Calculated properties

With PBEsol on r2SCAN+rVV10 geometries, we obtain for a shorted capacitor of tetragonal (P4mm) PbTiO3 (001) between NbO2-ended SrNbO3(001) electrodes (17 cation planes thick, ending in PbO, cubic perovskite SrNbO3 strained to fit the film, started as one domain, polarity named as it started) (remark: not checked against measurements; the film split into two opposed domains, so its polarization and field are only means; the relaxation didn't fully converge; sensitive to the k-mesh; sensitive to spin; carriers spilled into the film in r2SCAN+rVV10, so barriers and fields reflect a pinned band edge, not the interface; rough, as the potential in the film isn't linear) an out-of-plane electric field in the film (negative when opposite to the polarization) of -0.4 MV/cm.
With ωB97M-V/C-PCM//B3LYP-D4, we obtain for the aqueous cleavage of the Si-O bond of Si(OH)2-O in the ring Si(OH)2O(SiH2O)4 (a cluster model of SiO2) by F⁻ with NH4⁺ (3 further explicit waters, etchant at 1 mol/L, its parts already together, associative path) (remark: this method missed its lab check; the change with temperature is unreliable) a log₁₀(k_TST/s⁻¹) per bond (80 °C, [preassociated etchant] = 1 M) of 2.8.
With r2SCAN ΔSCF on r2SCAN+rVV10 geometries, we obtain for an N atom (in C4H10N; bonded to 2 C, and to Ti of the surface) of the adsorbed product of the step SiH2(NEt2)2 → SiH2(NEt2)* + NEt2* on bare TiN(100) surface (coverage 0.86 per nm²) (remark: not checked against measurements; the program warned about the relaxation's electronic state; the product may have lower forms; the hole is probably overscreened in this small cell) a core-level N 1s binding-energy shift (relative to N bonded to 2 C and Si in gaseous SiH2(NEt2)2, after adding the adsorbate-free surface's work function) of -2.98 eV and a final-state (screening) part of the N 1s shift (relative to N bonded to 2 C and Si in gaseous SiH2(NEt2)2, after adding the adsorbate-free surface's work function) of -2.48 eV.
Calculations on an O atom (bonded to 1 In and 2 Ga; 3.48 Å from the defect) at an O vacancy (charge 0; the missing O was bonded to 1 In, 1 Ga and 2 Zn; nearest metals Zn at 1.7 Å, In at 1.7 Å, Zn at 1.8 Å, Ga at 2.4 Å and Ga at 3.6 Å) in amorphous In-Ga-Zn oxide (In:Ga:Zn = 1:4:1) with DFT-r2SCAN (remark: such values missed their lab check; a learned potential made the glass) yield an oxygen-17 quadrupolar coupling C_Q of 5.35 MHz and an EFG tensor asymmetry of 0.30.
With DFT-PBEsol, we obtain for the band of the bend of GeH bonded to three Ge (2 modes per cell) beside the reacting site before the step PH3(g) → PH2* + H* (at two bonded surface atoms (bare Ge and bare Ge)) on otherwise H-passivated (110) surface of Ge (1.4 nm² cell) (remark: not checked against measurements) an absolute IR intensity A per cell (E-field perpendicular to the surface) of 1.2 km/mol.
Calculations on an O atom (neighbours Ga at 1.80 Å (which has 4 O), Zn at 2.02 Å (4 O), Zn at 2.02 Å (5 O)) in non-crystalline Ga-Zn oxide of metal composition Ga:Zn = 1:2 (defect-free, quenched sample 2, 1 eV broadening, energy scale calibrated to ZnO's measured peak) with r2SCAN with half a core hole (remark: not checked against measurements; a learned potential made the glass) yield an O K-edge absorption cross section at the 1st of 3 peaks of 1.26 Mb, a maximum cross-section σ_max of O K-edge absorption peak 2 of 3 of 1.29 Mb and a photoabsorption cross-section σ at the 3rd of 3 O K-edge peaks of 0.53 Mb.
Calculations on the Na interstitial (Na_{i}) in cubic lanthanum(III) oxide with DD-RSH-CAM yield a Na–O nearest-neighbour bond length for charge +1 of 2.42 Å and a Na–O nearest-neighbour bond length for charge 0 of 2.36 Å.
With r2SCAN+rVV10//rev-vdW-DF2, we obtain for the reaction Ru(CH2CHCHCH2)(PhEt)(g) + 2 CH3OH(g) → Ru(s) + 6 C2H4(g) + 2 CO(g) (PhEt: ethylbenzene) (remark: this method missed its lab check, putting depositions too far uphill) a ΔE_rxn (electronic) of 4.67 eV, a Gibbs free energy change at 200 °C for gaseous reactants and products each at 1 bar of 0.25 eV, a Gibbs free energy change at 300 °C for gaseous reactants and products each at 1 bar of -0.57 eV and a Gibbs free energy change at 400 °C for gaseous reactants and products each at 1 bar of -1.38 eV.